According to DFT-r2SCAN, Cd3HgSSe3 (P3m1) has a Debye temperature (elastic) of 174.1 K.
According to DFT-r2SCAN, delta1-MoN has a Debye temperature (elastic) of 687.3 K.
Measurements on Sn (white) find a Debye temperature of 200 K (low temperature limit). According to DFT-r2SCAN, hexagonal diamond Sn (P63/mmc) has a Debye temperature (elastic) of 215.2 K.
According to DFT-r2SCAN, BiAlO3 (P21/m) has a Debye temperature (elastic) of 354.6 K.
At the PET-MAD-S 1.6 (machine-learned potential) level, Sr2InBi5 (Cmmm) shows a Debye temperature (elastic) of 116.7 K.
According to DFT-r2SCAN, Na3ClBr2 (P-3m1) has a Debye temperature (elastic) of 251.7 K.
According to DFT-r2SCAN, Al2CdZr (P4/mmm) has a Debye temperature (elastic) of 434.2 K.
At the DFT-PBEsol level, PtFeSe4 (P2_1/c) (remark: doubtful) shows a Debye temperature (elastic) of 343.6 K.
According to DFT-PBEsol, PtNi2Ti (P4/mmm) has a Debye temperature (elastic) of 452.1 K.
According to DFT-PBEsol, Cu2PbO3 (Cmmm) has a Debye temperature (elastic) of 311.9 K.
In experiments on Co (Fm-3m), the Debye temperature is 410 K (cubic). At the DFT (LDA) level, Co (Fm-3m) shows a Debye temperature (elastic) of 553.8 K.
According to DFT-HSE06, IrMo3Ta4 (Pmmm) has a Debye temperature (elastic) of 347.2 K.
According to DFT-PBEsol, Li3TaSe4 (I-42m) has a Debye temperature (elastic) of 152.4 K.
At the DFT-HSE06 level, Ga4ScY3O12 (Pm) (in the unit cell of Y3ScAl4O12) shows a Debye temperature (elastic) of 643.6 K.
According to DFT-HSE06, ordered Si0.5Sn0.5 (P6_3mc) has a Debye temperature (elastic) of 339.5 K.
According to DFT-r2SCAN, BiBaK (P-62m) has a Debye temperature (elastic) of 151.1 K.